Simulation summary

We ran GGA-PBEsol on LaScO2 (#166) (under 12 GPa) and found that its lowest optical phonon at the zone centre (negative if imaginary) is 130.9 cm⁻¹. We ran HISS+SOC on CuIn4AlTe8 (P-42m) and found that its calculated smallest direct gap is 1.288 eV and its hole mass (harmonic mean over directions) is 0.244 m_e. We ran r2SCAN meta-GGA on Pd5In (R32) and found that its volume is 15.6 Å³ per atom. We ran GGA-PBEsol on Al3In3P4As2 (#156) and found that its calculated smallest direct gap is 0.824 eV. We ran SevenNet-l3i5 (machine-learned potential) on ordered Mg0.8Zn0.2Se (#160) (-1.5% uniaxial deformation along [1-100]) and found that its volume is 26.2 Å³ per atom. When MgAl2Te4 (#125) is calculated with optPBE-vdW, the volume is 30.8 Å³ per atom. We ran GGA-PBEsol on W4Nb3 (#166) and found that its bulk modulus is 259 GPa. We ran MACE-MPA-0+D3(BJ) (machine-learned potential) on SrCaSb (#139) and found that its formation energy is -0.95 eV per atom.